Simulation summary

Compound, System, Functional, Remark, "Core-level V 2p binding-energy shift (relative to vanadium (V, which isn't a vacancy) on Si's site at charge +1) [eV]"
4H-silicon carbide, "pair made of the C self-interstitial and vanadium on the Si site, 4H polytype, charge +3, on the Si site with 4 C at 1.88 to 1.89 Å, atom: V with 5 C at 1.85 to 2.10 Å and 3 Si at 2.45 to 2.55 Å, part of the defect", PBEsol ΔSCF on r2SCAN geometries, "such values missed their lab check, which had only other elements; less sure, as charge may have moved towards the hole", 0.02